DFT results

At the r2SCAN level, the antiphase boundary on (110) in BAs [F-43m] (after sliding sideways from the ideal structure, with 10×10²⁰ free holes per cm³) shows an expansion normal to the fault plane of 0.005 Å.
At the r2SCAN level, the intrinsic stacking fault on (111) in a random fcc Cu0.833Ni0.167 alloy (without segregation) (remark: rough) shows an expansion normal to the fault plane of 0.02 Å.
At the r2SCAN level, the intrinsic-type stacking fault on the (111) plane of GaSb [F-43m] (3% tensile strain normal to the plane, including the work done against the constant normal stress) shows an expansion normal to the fault plane of 0.018 Å and a potential energy offset for electrons across the fault, cation-face side minus anion-face side of -0.019 eV.
According to r2SCAN, the intrinsic SF on (111) in random-alloy ZB Ga0.5In0.5As (no solute enrichment or depletion) has an expansion normal to the fault plane of 0.026 Å.
At the r2SCAN level, the coherent twin boundary on (111) in Au [Fm-3m] (remark: rough) shows an expansion normal to the fault plane of 0.02 Å.
At the r2SCAN level, the APB on (110) in CSi [F-43m] (after in-plane rigid-body translation from the ideal structure, 3% compressive strain normal to the plane, including work against the constant stress) shows an expansion normal to the fault plane of 0.077 Å.
At the r2SCAN level, the (0001) I2 intrinsic stacking fault in AsGa [P63mc] shows an expansion normal to the fault plane of -0.036 Å and a potential energy offset for electrons across the fault, cation-face side minus anion-face side of 0.001 eV.
At the r2SCAN level, the coherent twin boundary with (111) as the twin plane in GaN [F-43m] (twinned by rotation, polarity preserved) shows an expansion normal to the fault plane of -0.005 Å and a potential energy offset for electrons across the fault, cation-face side minus anion-face side of 0.088 eV.